The (11-20) surface of Al4P3As in R3m (7.9 Å film) was studied in HSE06+D3(BJ), where its computed minimum direct band gap equals 2.285 eV.
The (110) surface plane of W2Cr5 in No. 12 (12.0 Å thick film) was studied in r2SCAN (remark: doubtful), where its electronic density of states near the Fermi level (within about 0.2 eV) equals 0.828 states/eV per atom.
Within MACE-MPA-0+D3(BJ) (machine-learned potential), a neutral iodine-on-bromine antisite defect in Cs4I3Br in No. 229 (pure-element reservoirs, 32-atom supercell) is found to have an E_form of 0.31 eV.
A neutral silicon-on-tungsten antisite defect in tetragonal WSi2 in No. 139 ((001) biaxial strain ε = -3.6%, 27-atom cell, W-rich limit) was studied in RPBE, where its E_form equals 4.94 eV.